Computed values

When an O atom (bonded to 2 In and 2 Zn; 3.44 Å from the defect) at interstitial H (charge +1; as a hydroxyl; nearest metals Zn at 2.4 Å, In at 2.7 Å, In at 2.9 Å, Zn at 2.9 Å and In at 2.9 Å) in amorphous form of InGaZnO<sub>4</sub> is calculated with HSE06 on r²SCAN geometries (remark: such values missed their lab check; a learned potential made the glass; includes a lasting rearrangement of the glass), the NQCC C_Q for ¹⁷O is -2.60 MHz.